DFT results

## tetragonal Ag2CoAl3 (P4/mmm, No. 123), on the lattice of Ir2CoAl3
HISS results
near-Fermi-level density of states (DOS, window half-width ≈ 0.2 eV): 0.238 states/eV per atom